With G0W0@r²SCAN, we obtain for orthorhombic perovskite sodium metatantalate (space group Pnma, no. 62) (start: r²SCAN) an excess of the least direct gap over the band gap by G0W0 from r2SCAN of 0.00 eV.